First-principles data

formula, space group, system, method, remark, result
Sn2S3Te, Pmc21, "sheet, 1 layer", HSE06+D3(BJ), doubtful, electron affinity 5.50 eV
CuH6N2Br, C2/c, "Te substituting for Br, 16.7% Te", MS-B86bl, -, net spin moment of the cell 0.999 μB; largest spin moment on one atom 0.242 μB
tetragonal CaZnIn5, P4/mmm, "substitutional gold impurity at the zinc site (Au_Zn), 1 of 4 replaced", DFT-r2SCAN, -, density of states within about 0.4 eV of the Fermi level 0.400 states/eV per atom
hexagonal Ga2TeS, P63mc, "isolated sheet, 4 ML", HISS+SOC, doubtful, ionization energy 3.62 eV
rhombohedral Li2TlBiCl6, R-3, -, DD-RSH-CAM, -, calculated widest gap near the Fermi level 5.532 eV; calculated gap between filled and empty levels 5.532 eV
tetragonal Fr2AsOF5, I4mm, "(100) face, 9.5 Å thick film", DFT-r2SCAN, doubtful: the cell isn't fully relaxed, electron affinity 2.16 eV
OsHCl6, C2/m, -, r2SCAN+D3(BJ), -, largest spin moment on one atom 1.966 μB
triclinic BiIn2Sb3Te9, P1, "neutral antimony-on-indium antisite defect (Sb_In) (site 1 of 2), 30 atoms per supercell", rVV10, -, mean outward shift of the defect site's first shell of neighbours 0.045 Å; largest shift of a host atom 0.080 Å
Y2RuCo, -, "film, in (110) orientation,, about 7 Å thick, with iron in place of the outermost cobalt", DFT-r2SCAN, -, density of states within about 0.2 eV of the Fermi level 0.767 states/eV per atom; spin polarisation near the Fermi level -32.44 %; largest spin moment on one atom 2.843 μB
monoclinic CaWO4, C2/c, "substitutional cobalt impurity at the tungsten site (Co_W), 1 of 4 replaced", DFT-r2SCAN, -, substitution energy 8.97 eV
monoclinic PdP2S6, C2, "isolated sheet, 2 ML", HSE06+D3, -, ionization energy 6.74 eV
monoclinic La2AlSi, P21/m, "(100) face, 17.5 Å thick film", DFT-r2SCAN, -, density of states within about 0.2 eV of the Fermi level 1.028 states/eV per atom